At the HSE06 hybrid DFT level, H interstitial defect in the vicinity of the nitrided SiO₂/4H-SiC{0001} polar-face interface (in amorphous SiO₂, 3.5 Å from interface 1 (nitrided SiO₂ on Si-face 4H-SiC(0001)), bonded to 1 O for q = +1 and 1 Si for q = -1) (remark: one site in one model; a metastable level; this method missed its lab check) shows a transition level above valence band of 4H-SiC (0/-1) of 1.64 eV, a transition level below conduction band of 4H-SiC (0/-1) of 1.49 eV, a transition level above valence band of amorphous SiO2 (0/-1) of 4.17 eV and a transition level below conduction band of amorphous SiO2 (0/-1) of 3.30 eV.